Task: estimate the SevenNet-l3i5 (machine-learned potential) result for InTe [Fm-3m, cubic] (+4.5% shear strain between [001] and [110]) (remark: without LO-TO splitting).
Answer: highest optical phonon frequency at Γ 89 1/cm

Q: What does PBEsol give for ordered HgS0.75Se0.25 [R3m, rhombohedral] (remark: without LO-TO splitting)?
A: The highest optical phonon frequency at Γ is 276 1/cm.

Q: What does PBEsol give for Ta3Nb2Rh [P4/mmm, tetragonal] (remark: without LO-TO splitting)?
A: The highest optical phonon frequency at Γ is 227 1/cm.

Q: What does PBEsol give for GaPS2TeSe [P1, triclinic] (on the lattice of AlPS2TeSe)?
A: The frequency of the lowest Γ-point optical mode (negative values denote imaginary frequencies) is 57.80 1/cm, the mean electronic dielectric constant ε∞ is 8.183 and the n∞ (orientational average) is 2.861.